Within DFT (r2SCAN), the Cl(O)-La(Zr) complex in monoclinic zirconium oxide (charge +2, on the O site with 3 Zr at 2.05 to 2.16 Å, atom: O with 1 Cl at 1.81 Å, 2 Zr at 2.20 to 2.27 Å and 1 La at 2.43 Å, 1.8 Å from the defect) is found to have a ground-state q_Bader(O) of -0.99 e and a Bader charge difference Δq of O (defective minus pristine crystal) of 0.31 e. gallium- and gadolinium-codoped wurtzite AlN, with 4.17% and 4.17% of cation sites occupied, respectively (stress-free, one quasi-random Al44Ga2Gd2N48 cell) was studied in r2SCAN+rVV10, where its static dielectric tensor component ε11 = ε22 at constant strain (3 ∥ c) equals 8.25 and its static dielectric constant along c at fixed strain equals 9.69.